Task: estimate the r²SCAN+rVV10 result for the ligand transfer F* + In(CH3)3 → CH3* + InF(CH3)2, which hands CH3 to a top Hf atom (originally bonded to 6 F) on HfF4(100) slab (cell area 1.52 nm²).
Answer: C-Hf distance at the transition state (a bond that the reaction forms) 2.29 Å, In-F distance at the transition state (a bond that the reaction forms) 2.63 Å, In-C distance at the transition state (a bond that the reaction breaks) 2.79 Å, F-Hf distance at the transition state (a bond that the reaction breaks) 1.93 Å and lower bound on the transition state's imaginary frequency 48 cm-1

Task: estimate the HSE06 result for a Pd substitutional on Ti (Pd_Ti) in rutile TiO2 in P42/mnm (charge -1, spin 1/2, about D2h symmetry, nucleus: Pd with 6 O at 2.02 to 2.11 Å, part of the defect and with the most spin) (remark: transition-metal guests' couplings missed their lab check; the orbital term is left out, and may be large).
Answer: axial ¹⁰⁵Pd hyperfine coupling b (A∥ = a + 2b) -37.6 MHz

Task: estimate the optB88-vdW//rev-vdW-DF2 result for the reaction Ru(dmbd)(CO)3* → Ru(dmbd)(CO)2* + CO* on Ru(0001) precovered with 3.8 CO per nm² (1.59 nm² cell, dmbd: 2,3-dimethylbutadiene) (remark: the same calculation in rev-vdW-DF2 missed its lab check on clean surfaces' barriers).
Answer: energy of the transition state relative to the gas-phase reactant -3.35 eV

Q: What does HSE06 on r²SCAN+rVV10 geometries give for rock salt GaN with Zn on 8.33% of the cation sites and Ge on 8.33% of the cation sites (stress-free, one quasi-random Ga40Zn4Ge4N48 cell) (remark: not checked against measurements)?
A: The highest filled level relative to the wurtzite phase's (aligned at the anions) is -0.07 eV and the lowest empty level relative to the wurtzite phase's (aligned at the anions) is -1.09 eV.